Calculated properties

Task: estimate the SOGGA result for rhombohedral PdNi<sub>3</sub>(10-10) (space group #166) (3.7 Å film) (remark: doubtful: it includes the strain energy of another functional's geometry).
Answer: surface energy γ 2.42 J/m^2

Q: What does PBEsol give for Al<sub>Ti</sub> (q = 0) (3-fold site) in hexagonal Ti<sub>2</sub>MoAlC<sub>2</sub> (space group #186) (48-atom cell, from the pure elements)?
A: The E<sub>form</sub> is 1.89 eV.

Task: estimate the DD-r2SCANH result for Er substituting for In in wolframite-type InVO4 (space group P2/c) (1 in 4).
Answer: theoretical largest energy gap near the Fermi level 3.328 eV, theoretical gap between the highest occupied and lowest unoccupied levels 3.328 eV, total magnetic moment per cell 3 Bohr magnetons and highest spin magnetic moment among all atomic sites 2.941 Bohr magnetons

Q: What does r2SCAN give for a neutral Sn vacancy (site 3 of 3) in LaTa6Sn6 (space group P6/mmm) (26-atom cell)?
A: The density of states within about 0.4 eV of the Fermi energy is 0.424 states/eV per atom.

Task: estimate the r2SCAN+rVV10 result for orthorhombic WO<sub>2</sub>F<sub>2</sub> (space group #63).
Answer: atomic volume 12.3 Å³/atom

Q: What does PBEsol give for orthorhombic V<sub>4</sub>NiGa(100) (space group #65) (3.9 Å film)?
A: The surface energy γ is 2.45 J/m^2.

Task: estimate the PBEsol+DMFT result for tetragonal MgNi<sub>2</sub>Ga(110) (space group #123) (4.1 Å film).
Answer: highest long-lived on-site d-electron moment in the paramagnetic (PM) phase 0.076 Bohr magnetons, largest equal-time local magnetic moment of any d shell 0.939 Bohr magnetons and m*/m<sub>band</sub> 1.316

Q: What does HSE06 give for I<sub>S</sub> in orthorhombic InS (space group #58) (1 in 16)?
A: The theoretical largest energy gap near the Fermi level is 1.513 eV and the theoretical gap between the highest occupied and lowest unoccupied levels is 0.000 eV.
Measurements on undoped InS (orthorhombic, Pnnm) find a band gap of 1.9 eV.